DFT results

We ran DFT (PBEsol) on CsZnCdBO₃Cl₂ [R3, #146] and found that its atomic volume is 24.4 Å3/atom. We ran vdW-DF2 on MoCo5 [P-62m] and found that its net magnetization is 0.60 μB/atom. We ran DFT-LDA on a neutral Ga vacancy (site 3 of 5) in ordered In₀.₃₇₅Ga₀.₆₂₅Se [P3m1, #156] (64-atom supercell, referenced to the pure elements) (remark: doubtful: it includes the strain energy of another functional's geometry) and found that its E_f is 2.24 eV. We ran DFT-LDA on the (0 1 0) surface of Hf₃Ti₂In [Cmmm, #65] (6.6 Å thick film) (remark: doubtful: it includes the strain energy of another functional's geometry) and found that its surface energy σ is 2.42 J m-2. We ran SOGGA on SrPtAl₂ [R-3m, #166] (remark: doubtful: it includes the strain energy of another functional's geometry) and found that its formation energy is -0.64 eV/atom. We ran MACE-MPA-0+D3(BJ) (machine-learned potential) on Zn substituting for Cd (next to 1 Se and 3 Te) in Cd2SeTe [P3m1] (1 in 16) and found that its ΔE_sub is -0.13 eV. When Pt₅Al [C2/m, #12] is calculated with DFT-LDA (remark: doubtful: it includes the strain energy of another functional's geometry), the formation energy is -0.43 eV/atom. When Mg₂Cd₃AgCu₂ [C222, #21] is calculated with HSE06 hybrid DFT (remark: doubtful: the cell and its end members may not have kept one structure), the ΔH_mix relative to MgAg₂Cu (I4/mmm) and MgCd₂Cu (I4/mmm) is -14.06 meV per atom. We ran HSE06 hybrid DFT on Zn3HgSe2Te2 [Amm2] and found that its theoretical band gap is 1.24 eV. When Pt substituting for Ni in Ni3In [P63/mmc] (1 in 18) is calculated with r²SCAN+rVV10 (remark: doubtful), the total spin moment ms of the cell is 4.9 μB. We ran HSE06 hybrid DFT on the (0 1 0) surface of Hf₄RhPd [Cmmm, #65] (10.5 Å thick film) and found that its WF is 4.25 eV. When Fe₅Sb₂As₂ [Imm2, #44] is calculated with r²SCAN+rVV10, the net magnetization is 1.36 μB/atom. When LiDySe₂ [R-3m, #166] is calculated with DFT (PBEsol), the density of electronic states g(E) within roughly 0.2 eV on either side of the Fermi level is 1.532 states/eV per atom, the Fermi velocity averaged over the Fermi surface is 0.482 10⁵ m/s, the electron spin polarization in an energy window around EF is -98.06 % and the maximum atom-resolved spin moment is 4.799 μB. When the (11-20) surface of KGeVCl₆ [P312, #149] (6.5 Å thick film) is calculated with r²SCAN+rVV10, the conduction band minimum below the vacuum level is 4.71 eV. When the (11-20) surface of Rh2Co3 [R-3m] (10.3 Å film) is calculated with r2SCAN meta-GGA, the net magnetization is 1.49 μB/atom. We ran HSE12 on Fe₃Ga₂ [R-3m, #166] (remark: doubtful: the cells may be in different spin or electronic states, so their differences needn't come from the stated change) and found that its net magnetization is 1.63 μB/atom. When MnCuGa [P-6m2, #187] is calculated with PET-OMat-S (machine-learned potential), the atomic volume is 13.5 Å3/atom. We ran r²SCAN+rVV10 on perovskite ZnGeO₃ [Pnma, #62] and found that its theoretical largest eigenvalue gap in the neighborhood of the Fermi level is 2.822 eV and its theoretical energy gap between occupied and unoccupied states is 2.822 eV. When the (1 0 0) surface of Ti₂VO₆ [Pnnm, #58] (7.0 Å thick film) is calculated with HSE12s (remark: doubtful: this k-mesh is coarse for a metal), the conduction band minimum below the vacuum level is 4.77 eV. When a neutral Te vacancy (site 2 of 4) in ordered Cd₀.₈Zn₀.₂S₀.₂Te₀.₈ [Cm, #8] (30-atom supercell, referenced to the pure elements) is calculated with vdW-DF2 (remark: doubtful: it includes the strain energy of another functional's geometry), the E_f is 0.86 eV. When the (0 1 0) surface of ScPt₂Si [Cmcm, #63] (9.8 Å thick film) is calculated with r2SCAN meta-GGA, the density of electronic states g(E) within roughly 0.2 eV on either side of the Fermi level is 0.299 states/eV per atom. We ran PET-OMat-S (machine-learned potential) on an As substitutional on S (next to 1 Hf and 2 Zr) in a sheet of HfZrTaS₆ (substituted fraction x = 1/18) and found that its ΔE_sub is 2.08 eV. When Cd substituting for Ga (site 2 of 3) in InGa5PAs5 [P2] (1 in 10) is calculated with DFT (PBEsol) (remark: doubtful), the total spin moment ms of the cell is 0.097 μB and the maximum atom-resolved spin moment is 0.012 μB. We ran WC on TiSi₂ [P2₁/m, #11] and found that its density of electronic states g(E) within roughly 0.4 eV on either side of the Fermi level is 0.291 states/eV per atom. We ran r²SCAN+rVV10 on the (1 1 0) surface of MgNbCo₂ [Fm-3m, #225] (4.2 Å thick film) and found that its WF is 4.22 eV. When a Pd substitutional on Au in Mg₂Y₃Au₂AgIn [Cm, #8] (substituted fraction x = 1/6) is calculated with r2SCAN meta-GGA, the lattice parameter a is 7.678 Å, the lattice constant b is 13.15 Å, the lattice parameter c is 4.053 Å, the average distance from the impurity site to the 9 nearest atoms is 2.990 Å and the relative variation of the volume per atom is -0.446 %. We ran PBEsol+DMFT on the (010) surface of BaCaFeN2 [C2/m] (9.9 Å film) (remark: not the ground state) and found that its largest screened d-shell local moment in the paramagnetic phase is 2.867 μB and its maximum equal-time d-shell moment is 3.096 μB. We ran rMS-RPBEl on a neutral Hf-on-Nb antisite defect in HfZr₂NbN₄ [I-4m2, #119] (periodic cell with 32 atoms) and found that its density of electronic states g(E) within roughly 0.4 eV on either side of the Fermi level is 0.361 states/eV per atom. We ran DFT (PBEsol) on the (10-11) surface of Na2ThP2 [P-3m1] (10.1 Å film) and found that its conduction band minimum below the vacuum level is 2.22 eV. When SnTe₂ [R-3m, #166] is calculated with r²SCAN+D3(BJ), the atomic volume is 31.5 Å3/atom. When the (10-11) surface of Fe₄Ni [R-3m, #166] (8.4 Å thick film) is calculated with EAM (force field), the surface energy σ is 1.63 J m-2. When NbV2 [P63/mmc] is calculated with PET-OMAD-S (machine-learned potential), the formation energy is -0.01 eV/atom.